| formula | symmetry | system | functional | average volume per atom [Å3/atom] |
|---|---|---|---|---|
| InGaAl2O6 | R3 | +1% equibiaxial strain in (0001) | GGA-PBE | 10.3 |